harmonic transition-state theory on optB88-vdW//rev-vdW-DF2 predicts that the reaction CH3CCH2* → CH2CCH2* + H* on Cu(111) (remark: the same calculation in rev-vdW-DF2 missed its lab check on barriers) has a log10 of the forward rate constant in s⁻¹ (200 °C) of 2.4, a log10 of the forward rate constant in s⁻¹ (300 °C) of 4.2, a log10 of the forward rate constant in s⁻¹ (400 °C) of 5.4 and a log10 of the backward rate constant in s⁻¹ (300 °C, per site at unit coverages) of 8.3.
rev-vdW-DF2 predicts that an adlayer of HCOO on Ru(10-15) (1.35 nm² cell) (remark: a forced packing, past saturation) has a mean formation energy per adsorbate (11.8 per nm², against H2O(g), CH4(g) and H2(g)) of 1.63 eV.
r²SCAN predicts that N bound to a monovacancy in cubic Ir (space group Fm3̄m) (N coordinated by 3 Ir) has a vibrational energy ħω of N in the fixed host (lowest of three modes) of 60 meV, a vibrational energy ħω of N in the fixed host (middle of three modes) of 60 meV and a vibrational energy ħω of N in the fixed host (highest of three modes) of 69 meV.
rev-vdW-DF2//r2SCAN+rVV10 predicts that CO on an a-SiO₂ surface with an OH density of 4.1 nm⁻² (adsorbed as the whole molecule, 0.69 per square nanometre) (remark: the same calculation in r2SCAN+rVV10 missed its lab check; one small patch, and a learned potential made the glass; the surface is metastable, as it has a lower form) has an adsorption energy (negative if bound) of -0.31 eV.
r2SCAN-D4//ωB97X-D3(BJ) gives the gas-phase ion-pair formation e⁻ + SiMe2(OMe)2 → SiMe2(OMe)⁺ + OCH3⁻ + e⁻ (remark: not checked against measurements) a thermochemical threshold energy at 0 K of 9.53 eV.
PBE0-D3(BJ)//ωB97X-D3(BJ) gives the gas-phase ion-pair formation e⁻ + AsFCl2 → AsFCl⁺ + Cl⁻ + e⁻ (remark: not checked against measurements) a thermochemical threshold energy at 0 K of 8.66 eV.
r²SCAN gives a Ga atom (neighbours O at 1.76, 1.82 and 1.94 Å; H at 1.72 Å; nearest metal Zn at 3.03 Å; 1.72 Å from the defect) at an O vacancy holding one H (charge +1; as H on metal; the missing O was bonded to 1 In and 2 Ga; nearest metals Ga at 1.8 Å, Ga at 1.8 Å, In at 2.2 Å, Zn at 3.4 Å and In at 3.4 Å) in underdense amorphous InGaZnO₄ of density 5.53 g/cm³ (remark: such values missed their lab check; a learned potential made the glass) a quadrupole coupling C_Q of ⁷¹Ga of -30.2 MHz and a field-gradient asymmetry η of 0.78.
PBEsol gives the asymmetric 90.0° tilt grain boundary about [110], (-1 1 0)/(0 0 -1) in bcc Mo (remark: not checked against measurements) a grain boundary energy of 1.75 J/m².